## Y2Mo1.5Mn0.5O7 (Fd-3m), random alloy
r2SCAN+U results
ΔE_mix: -6.6 meV per atom
solid-solution interaction parameter W: -0.195 eV per shared site
net spin moment m_s: 0.41 μB per atom
calculated density: 5.70 g/cc
deviation from Vegard's law, (V − V_Vegard)/V_Vegard: 1.3 %

## In0.75Fe0.25PO4 (Cmcm), random alloy
r2SCAN+U results
ΔE_mix: 4.6 meV per atom
solid-solution interaction parameter W: 0.147 eV per shared site
net spin moment m_s: 0.00 μB per atom
calculated density: 4.56 g/cc
deviation from Vegard's law, (V − V_Vegard)/V_Vegard: 0.1 %

## La1.5Y0.5BiO2 (I4/mmm), random alloy
r²SCAN results
ΔE_mix: 3.0 meV per atom
solid-solution interaction parameter W: 0.040 eV per shared site
calculated density: 7.13 g/cc
deviation from Vegard's law, (V − V_Vegard)/V_Vegard: 1.0 %

## Pt0.508Cu0.492 (Fm-3m), random alloy
r²SCAN results
ΔE_mix: -122.9 meV per atom
solid-solution interaction parameter W: -0.492 eV per shared site
calculated density: 15.91 g/cc
deviation from Vegard's law, (V − V_Vegard)/V_Vegard: 2.3 %

## Zr2NiP1.5As0.5 (P63/mmc), random alloy
r²SCAN results
ΔE_mix: 3.1 meV per atom
solid-solution interaction parameter W: 0.041 eV per shared site
calculated density: 6.58 g/cc
deviation from Vegard's law, (V − V_Vegard)/V_Vegard: 0.0 %

## Cu2ZnGe0.75Sn0.25S4 (I-42m), random alloy
r²SCAN results
ΔE_mix: 2.3 meV per atom
solid-solution interaction parameter W: 0.099 eV per shared site
calculated density: 4.46 g/cc
deviation from Vegard's law, (V − V_Vegard)/V_Vegard: 0.0 %

## SrRu0.5Hf0.5O3 (I4/mcm), random alloy
r²SCAN results
remark: The cell didn't keep the structure that is given, since the atoms of one kind of site moved 0.26 Å together, so its values are those of a distorted form
ΔE_mix: -0.2 meV per atom
solid-solution interaction parameter W: -0.004 eV per shared site
net spin moment m_s: 0.20 μB per atom
calculated density: 7.10 g/cc
deviation from Vegard's law, (V − V_Vegard)/V_Vegard: -0.1 %

## BaYLaPdO5 (P4/mbm), random alloy
r²SCAN results
ΔE_mix: 12.3 meV per atom
solid-solution interaction parameter W: 0.221 eV per shared site
calculated density: 6.89 g/cc
deviation from Vegard's law, (V − V_Vegard)/V_Vegard: 0.2 %

## Gd3Nb0.5Sb0.5O7 (Cmcm), random alloy
r²SCAN results
remark: The cell didn't keep the structure that is given, since the atoms of one kind of site moved 0.18 Å together, so its values are those of a distorted form
ΔE_mix: -0.8 meV per atom
solid-solution interaction parameter W: -0.036 eV per shared site
net spin moment m_s: 0.00 μB per atom
calculated density: 7.59 g/cc
deviation from Vegard's law, (V − V_Vegard)/V_Vegard: 0.5 %

## Ni0.5Co1.5B (I4/mcm), random alloy
r²SCAN results
ΔE_mix: 20.4 meV per atom
solid-solution interaction parameter W: 0.163 eV per shared site
net spin moment m_s: 0.71 μB per atom
calculated density: 8.27 g/cc
deviation from Vegard's law, (V − V_Vegard)/V_Vegard: 0.3 %

## CdSi0.633Sn0.367P2 (I-42d), random alloy
r2SCAN+rVV10 results
ΔE_mix: 11.5 meV per atom
solid-solution interaction parameter W: 0.198 eV per shared site
calculated density: 4.35 g/cc
deviation from Vegard's law, (V − V_Vegard)/V_Vegard: -0.1 %

## Ba0.524Sr0.476TiO3 (Pm-3m), random alloy
r²SCAN results
remark: The cell didn't keep the structure that is given, since the atoms of one kind of site moved 0.11 Å together, so its values are those of a distorted form
ΔE_mix: 0.6 meV per atom
solid-solution interaction parameter W: 0.011 eV per shared site
calculated density: 5.57 g/cc
deviation from Vegard's law, (V − V_Vegard)/V_Vegard: 1.2 %

## Ge0.755Si0.245 (Fd-3m), random alloy
r²SCAN results
ΔE_mix: 7.5 meV per atom
solid-solution interaction parameter W: 0.040 eV per shared site
calculated density: 4.64 g/cc
deviation from Vegard's law, (V − V_Vegard)/V_Vegard: -0.3 %

## Y0.625Gd0.375AlO3 (Pnma), random alloy
r²SCAN results
ΔE_mix: 1.6 meV per atom
solid-solution interaction parameter W: 0.035 eV per shared site
calculated density: 6.14 g/cc
deviation from Vegard's law, (V − V_Vegard)/V_Vegard: 0.0 %

## Fe0.25Au0.75 (Im-3m), random alloy
r²SCAN results
remark: The cell didn't keep the structure that is given, since it was strained by 20%, so its values are those of a distorted form
ΔE_mix: 49.2 meV per atom
solid-solution interaction parameter W: 0.263 eV per shared site
net spin moment m_s: 0.80 μB per atom
calculated density: 16.31 g/cc
deviation from Vegard's law, (V − V_Vegard)/V_Vegard: 12.1 %

## Cu2Zn0.5Fe0.5SiS4 (Pmn2_1), random alloy
r²SCAN results
ΔE_mix: -0.1 meV per atom
solid-solution interaction parameter W: -0.004 eV per shared site
calculated density: 3.99 g/cc
deviation from Vegard's law, (V − V_Vegard)/V_Vegard: 0.0 %

## Bi2Te1.133Se1.867 (R-3m), random alloy
r2SCAN+rVV10 results
ΔE_mix: 14.2 meV per atom
solid-solution interaction parameter W: 0.100 eV per shared site
calculated density: 7.49 g/cc
deviation from Vegard's law, (V − V_Vegard)/V_Vegard: 0.7 %

## Cu2ZnSiSe0.417S3.583 (Pmn2_1), random alloy
r²SCAN results
ΔE_mix: 2.9 meV per atom
solid-solution interaction parameter W: 0.062 eV per shared site
calculated density: 4.19 g/cc
deviation from Vegard's law, (V − V_Vegard)/V_Vegard: 0.0 %

## Y3Ga0.75Al0.25C (Pm-3m), random alloy
r²SCAN results
ΔE_mix: -4.3 meV per atom
solid-solution interaction parameter W: -0.116 eV per shared site
calculated density: 4.90 g/cc
deviation from Vegard's law, (V − V_Vegard)/V_Vegard: -0.4 %

## Nb0.5Ta0.5Si2 (P6_222), random alloy
r²SCAN results
ΔE_mix: -1.0 meV per atom
solid-solution interaction parameter W: -0.012 eV per shared site
calculated density: 7.38 g/cc
deviation from Vegard's law, (V − V_Vegard)/V_Vegard: 0.0 %

## Sr2Mo0.5Ru0.5O4 (Immm), random alloy
r2SCAN+U results
remark: One of its two starts of the spins gave no result, and may have been far lower, so its energies are only upper limits
ΔE_mix: -5.0 meV per atom
solid-solution interaction parameter W: -0.139 eV per shared site
net spin moment m_s: 0.16 μB per atom
calculated density: 5.74 g/cc
deviation from Vegard's law, (V − V_Vegard)/V_Vegard: -0.3 %

## CuBSe0.219S1.781 (I-42d), random alloy
r²SCAN results
ΔE_mix: 5.4 meV per atom
solid-solution interaction parameter W: 0.111 eV per shared site
calculated density: 4.30 g/cc
deviation from Vegard's law, (V − V_Vegard)/V_Vegard: 0.0 %

## RuSc0.267Si0.733 (Pm-3m), random alloy
r²SCAN results
ΔE_mix: -113.4 meV per atom
solid-solution interaction parameter W: -1.159 eV per shared site
calculated density: 8.38 g/cc
deviation from Vegard's law, (V − V_Vegard)/V_Vegard: -0.7 %

## AgAlSe1.25S0.75 (I-42d), random alloy
r²SCAN results
ΔE_mix: 5.2 meV per atom
solid-solution interaction parameter W: 0.044 eV per shared site
calculated density: 4.60 g/cc
deviation from Vegard's law, (V − V_Vegard)/V_Vegard: -0.2 %

## Sn0.05Zr0.95O2 (P2_1/c), random alloy
r²SCAN results
ΔE_mix: 8.3 meV per atom
solid-solution interaction parameter W: 0.524 eV per shared site
calculated density: 5.84 g/cc
deviation from Vegard's law, (V − V_Vegard)/V_Vegard: -0.1 %

## Cu0.508Ni0.492 (Fm-3m), random alloy
r²SCAN results
ΔE_mix: 44.5 meV per atom
solid-solution interaction parameter W: 0.178 eV per shared site
net spin moment m_s: 0.22 μB per atom
calculated density: 9.30 g/cc
deviation from Vegard's law, (V − V_Vegard)/V_Vegard: -0.5 %

## TiO1.875Se0.125 (Pbca), random alloy
r²SCAN results
ΔE_mix: 98.3 meV per atom
solid-solution interaction parameter W: 2.516 eV per shared site
calculated density: 4.23 g/cc
deviation from Vegard's law, (V − V_Vegard)/V_Vegard: 1.7 %

## Cu3As0.25Fe0.75S4 (I-42m), random alloy
r²SCAN results
ΔE_mix: -1.5 meV per atom
solid-solution interaction parameter W: -0.065 eV per shared site
net spin moment m_s: 0.28 μB per atom
calculated density: 4.44 g/cc
deviation from Vegard's law, (V − V_Vegard)/V_Vegard: 0.0 %

## B0.933Ru0.067As (F-43m), random alloy
r²SCAN results
ΔE_mix: 66.3 meV per atom
solid-solution interaction parameter W: 2.130 eV per shared site
calculated density: 5.40 g/cc
deviation from Vegard's law, (V − V_Vegard)/V_Vegard: 0.4 %

## VSbO5 (C2/c), random alloy
r²SCAN results
ΔE_mix: 10.7 meV per atom
solid-solution interaction parameter W: 0.149 eV per shared site
calculated density: 5.51 g/cc
deviation from Vegard's law, (V − V_Vegard)/V_Vegard: 0.3 %

## CuAl0.9In0.1Te2 (I-42d), random alloy
r2SCAN+rVV10 results
ΔE_mix: 1.5 meV per atom
solid-solution interaction parameter W: 0.065 eV per shared site
calculated density: 5.39 g/cc
deviation from Vegard's law, (V − V_Vegard)/V_Vegard: 0.0 %

## V0.375Ti0.625O2 (Pmma), random alloy
r2SCAN+U results
remark: The cell didn't keep the structure that is given, since the atoms of one kind of site moved 0.10 Å together, so its values are those of a distorted form
ΔE_mix: 10.7 meV per atom
solid-solution interaction parameter W: 0.137 eV per shared site
net spin moment m_s: 0.12 μB per atom
calculated density: 4.38 g/cc
deviation from Vegard's law, (V − V_Vegard)/V_Vegard: 0.0 %